Computed values

CuC10N2H6Br6 (space group No. 2)
functional: r²SCAN+rVV10
onset of opposite-spin states below the top of the valence band: 0.52 eV
opposite-spin conduction band edge above the CBM: 1.52 eV

Cu2KCs2Cl6 (space group No. 12)
functional: r²SCAN+U+rVV10
cell volume per atom: 31.1 Å^3/atom

AlIn2Ca8 (space group No. 71)
functional: r²SCAN
net spin moment: 0.03 μB/atom

MoW3Te6Se2 (space group No. 187)
functional: HSE06
calculated direct band gap: 0.33 eV
calculated band-gap energy (incl. SOC): 0.00 eV

AuPt2Mg3La3 (space group No. 189)
functional: r²SCAN
optical dielectric constant (real part, 633 nm): -8.0
ε″(633 nm): 18

AlSc3Na4O8 (space group No. 166)
functional: r²SCAN
electron effective mass m*: 0.89 mₑ

SnInPd4Sr2 (space group No. 164)
functional: r²SCAN
E_form: -0.71 eV atom⁻¹

NpRb2Br4Cl2 (space group No. 12)
functional: r²SCAN+rVV10
E_form: -2.02 eV atom⁻¹

cubic Laves phase Co2Ti
functional: r²SCAN
modulus of elasticity in shear: 79.6 GPa
Young's modulus E: 208 GPa
negative ratio of transverse to axial strain: 0.31
mass density: 7.36 g/cc
incompressibility K: 178 GPa
Ranganathan–Ostoja-Starzewski anisotropy index: 0.52

WTaB3 (space group No. 63)
functional: r²SCAN
principal EFG component Vzz at the Ta site: 8.24 ×10²¹ V/m²
asymmetry parameter of the electric field gradient at Ta: 0.11
magnitude of CQ(Ta): 632 MHz
highest NQR transition frequency for Ta: 135 MHz
principal EFG component Vzz at the W site: 9.00 ×10²¹ V/m²
asymmetry parameter of the electric field gradient at W: 0.95

Zr4Pd7Ga6 (space group Im-3m)
functional: r²SCAN
Im ε_inter at ħω = 0.5 eV: 63
Im ε_inter at ħω = 0.75 eV: 66
Im ε_inter at ħω = 1 eV: 54
Im ε_inter at ħω = 1.25 eV: 30
Im ε_inter at ħω = 1.5 eV: 18
Im ε_inter at ħω = 2 eV: 16

MnPt6In (space group P4/mmm)
functional: r²SCAN
calculated energy band gap: 0.00 eV

In2CdRbBr5 (space group No. 140)
functional: r²SCAN+rVV10
principal EFG component Vzz at the Rb site: 0.35 ×10²¹ V/m²
asymmetry parameter of the electric field gradient at Rb: 0.00
magnitude of CQ(Rb): 1.12 MHz
highest NQR transition frequency for Rb: 0.561 MHz
principal EFG component Vzz at the Cd site: -3.22 ×10²¹ V/m²
asymmetry parameter of the electric field gradient at Cd: 0.00

Zn4LaSi3 (space group No. 123)
functional: r²SCAN
hyperbolic bandwidth: 0.00 eV
average interband ε₂ between 800 and 2500 nm: 35

GaIn2MnO6 (space group No. 1)
functional: r²SCAN+U
net spin moment: 0.00 μB/atom

NpIn2SbO8 (space group No. 65)
functional: r²SCAN shifted to the HSE06 gap
E_onset (direct absorption, α = 1/μm): 3.28 eV
calculated absorption threshold measured from the band-gap energy: 0.13 eV
E_onset (direct absorption, α = 10/μm): 4.83 eV
direct absorption coefficient at 589 nm: 0.00 per μm
η_max of an ideal 0.5 μm thick solar cell (direct transitions only): 1.6 %

BaMgRhIn2 (space group P4/mmm)
functional: r²SCAN
principal EFG component Vzz at the Ba site: 0.54 ×10²¹ V/m²
asymmetry parameter of the electric field gradient at Ba: 0.00
magnitude of CQ(Ba): 3.07 MHz
highest NQR transition frequency for Ba: 1.53 MHz
principal EFG component Vzz at the Mg site: -3.72 ×10²¹ V/m²
asymmetry parameter of the electric field gradient at Mg: 0.00

TiInCu3Se4 (space group No. 11)
functional: HSE06
calculated energy band gap: 1.84 eV

LiPaNS (space group R-3m)
functional: r²SCAN shifted to the HSE06 gap
static refractive index n(0): 3.81
ε_inf: 14.5
real refractive index (589 nm): 2.22
Δn (long-wavelength limit): 0.696
birefringence (λ = 589 nm): 0.040
E_onset (direct absorption, α = 1/μm): 0.72 eV

Pt3RuY4 (space group No. 123)
functional: r²SCAN
color coordinate L*: 78
a* value: 1
b* (CIELAB color): 14
metric chroma C*ab: 14

Na3PoS2 (space group No. 72)
functional: r²SCAN+rVV10
Im ε_inter at ħω = 3 eV: 1.4
Im ε_inter at ħω = 5 eV: 2.4

MoYSr2O6 (space group No. 12)
functional: r²SCAN+U
⟨q_Bader⟩(Sr): 1.62 e
⟨q_Bader⟩(Y): 2.19 e
⟨q_Bader⟩(Mo): 2.67 e
⟨q_Bader⟩(O): -1.35 e

FeNiSr2O6 (space group No. 225)
functional: HSE06
highest Fe on-site moment magnitude within atom-centered spheres: 3.28 μ_B
highest Ni on-site moment magnitude within atom-centered spheres: 1.11 μ_B
highest O on-site moment magnitude within atom-centered spheres: 0.11 μ_B

Sc4GaSnN (space group Cmcm)
functional: r²SCAN
average QTAIM atomic volume of Sc: 12.0 Å^3
average QTAIM atomic volume of Ga: 35.7 Å^3
average QTAIM atomic volume of Sn: 39.6 Å^3
average QTAIM atomic volume of N: 13.9 Å^3

CrCaAs2 (space group No. 166)
functional: r²SCAN
Im ε_inter at ħω = 0.5 eV: 27
Im ε_inter at ħω = 0.75 eV: 30
Im ε_inter at ħω = 1 eV: 13
Im ε_inter at ħω = 1.25 eV: 8.5
Im ε_inter at ħω = 1.5 eV: 7.5
Im ε_inter at ħω = 2 eV: 10

MgGeO3 (space group Pmma)
functional: r²SCAN
average QTAIM atomic volume of Mg: 4.9 Å^3
average QTAIM atomic volume of Ge: 7.6 Å^3
average QTAIM atomic volume of O: 14.9 Å^3

Y2RuZn4 (space group P4/nmm)
functional: r²SCAN
⟨q_Bader⟩(Y): 1.56 e
⟨q_Bader⟩(Ru): -1.01 e
⟨q_Bader⟩(Zn): -0.53 e

ScKCl2F2 (space group No. 123)
functional: r²SCAN
ab-plane effective electron mass: 1.7 mₑ
electron m* (∥ c): 20 mₑ

K2SeBr6 (space group No. 128)
functional: r²SCAN+rVV10
⟨q_Bader⟩(K): 0.87 e
⟨q_Bader⟩(Se): 0.86 e
⟨q_Bader⟩(Br): -0.43 e

GaNi14As (space group No. 123)
functional: r²SCAN
occupation n_4s per As atom: 1.7
occupied As 4s band center relative to the Fermi level: -12.68 eV
occupation n_4p per As atom: 3.7
occupied As 4p band center relative to the Fermi level: -5.77 eV

MgNiVO9P2 (space group No. 62)
functional: r²SCAN+U
VB1–VB2 splitting in the spin channel of the VBM: 0.00 eV

Rb4ZnSi2O7 (space group P-1)
functional: r²SCAN
energy offset between the first and second valence bands: 0.42 eV